formula  case  theory  remark  result
tellurium-doped 2H-WSe$_2$ (P63/mmc) at a doping concentration of 2.0×10²¹ cm⁻³ (6.25% of Se sites)  bulk layered host at its undoped r2SCAN+rVV10 lattice constants, regularly spaced neutral dopants, without spin-orbit effects  LAK on r²SCAN+rVV10 geometries  not checked against measurements  number of itinerant carriers in the host bands per dopant 0.00
rock-salt MgO with 4 Al for Mg and 2 Mg vacancies in 16 formula units  lowest arrangement found, stress-free, space group C2/m  r²SCAN+rVV10  not checked against measurements  O weight at the valence band maximum (VBM) 0.97; CBM O fraction 0.52; CBM Mg fraction 0.27; CBM Al fraction 0.20
gaseous Fe(C11H16N)2 (C11H16N has SMILES c1cc[c-](CN2CCCCC2)c1)  from the crystal with space group P21/c, 2 formula units per primitive cell  rev-vdW-DF2  -  total dipole moment 0.81 D; mean bond length ⟨d(Fe–C)⟩ 2.035 Å
reaction of adsorbed RhH(CO)$_4$ with adsorbed H to give adsorbed Rh(CO)$_4$ and adsorbed H$_2$ on Rh(111) pre-covered with 9.9 H atoms per nm²  1.01 nm² surface supercell  harmonic transition-state theory on r²SCAN+rVV10//rev-vdW-DF2  the same calculation in rev-vdW-DF2 missed its lab check on clean surfaces' barriers; an adsorbed state may be short-lived; it may split as it lands; the path may rise further; only an estimate, as no saddle converged; the slab's lower magnetic state isn't used; may be too fast, as any rise to the separated fragments isn't counted  log10 of the forward rate constant in s⁻¹ at 200 °C, per site at unit coverages 6.8; log10 of the forward rate constant in s⁻¹ at 300 °C, per site at unit coverages 8.1; log10 of the forward rate constant in s⁻¹ at 400 °C, per site at unit coverages 9.0